With HSE06, we obtain for Sc on Hf's site next to Ti on Hf's site in HfO2 (Pca21) (charge 0, spin 1/2, about C1 symmetry, nucleus: Ti with 7 O at 1.98 to 2.28 Å, part of the defect, 2.03 Å from the atom with the most spin) (remark: transition-metal guests' couplings missed their lab check; a lower, rearranged state exists; much of the isotropic part may be the PAW potential's error; the electron may be partly the host's own; the orbital term is left out, and may be large) a ⁴⁷Ti principal hyperfine coupling constant (smallest in magnitude) of 3.79 MHz, a ⁴⁷Ti principal hyperfine coupling constant (intermediate in magnitude) of 4.25 MHz, a ⁴⁷Ti principal hyperfine coupling constant (largest in magnitude) of 4.55 MHz and a core-polarization contribution to the ⁴⁷Ti isotropic hyperfine coupling of -1.78 MHz.
Calculations on the reaction Si-O-H* + AlMe3 → Si-O-AlMe2* + CH4 (next cycle's ligand exchange; following O-H* + SiCl4 → O-SiCl3* + HCl and then O-SiCl3* + H2O → O-SiCl2(OH)* + HCl and then O-SiCl2(OH)* + H2O → O-SiCl(OH)2* + HCl and then O-SiCl(OH)2* + H2O → O-Si(OH)3* + HCl; the grafted Si is bonded to one O of the surface) on α-cristobalite SiO₂(101) with a single-silanol density of 4.9 nm⁻² (in-plane supercell area of 1.63 nm²) with r²SCAN+rVV10 (remark: charges from the smooth valence density) yield an AIM charge of the reacting O atom in the transition structure of -1.55 e, an AIM charge of the reacting H atom in the transition structure of 0.56 e, an AIM charge of the reacting Al atom in the transition structure of 2.32 e and an AIM charge of the reacting C atom in the transition structure of -0.60 e.
Calculations on the band of the Ge-H stretch of GeH bonded to Ge and two Si (one mode per cell) at the reacting site before the step Si-H* + Hf(NEtMe)4 → Si-Hf(NEtMe)3* + HNEtMe on (2×1)-reconstructed Si₀.₅Ge₀.₅(100) surface with each dimer atom capped by a single H (in-plane cell area of 1.2 nm²) with rev-vdW-DF2 (remark: one random arrangement of the alloy) yield an average length of the stretching bonds of 1.554 angstrom.
With HSE06 + one-dimensional multiphonon theory, we obtain for an osmium dopant on a titanium site (Os_Ti) in tetragonal SrTiO₃ (I4/mcm) (net magnetization 3 μB (q = +1), 2 μB (q = 0)) (remark: the carrier changes its orbital on the way; depends on the cell's size; may include a distortion of the host itself; other routes probably dominate; such values missed their lab check badly, and real capture can be far faster) a direct nonradiative multiphonon hole capture cross section at room temperature, initial charge state 0 of 7e-23 cm², a direct nonradiative multiphonon hole capture cross section at T = 150 K, initial charge state 0 of 2.2e-23 cm², a direct nonradiative multiphonon hole capture cross section at T = 450 K, initial charge state 0 of 3.9e-22 cm², a hole capture coefficient Cp at room temperature by direct multiphonon capture, initial charge state 0 of 4.6e-16 cm³/s and an activation energy of the hole capture cross section near 300 K for charge state 0 of 0.09 eV.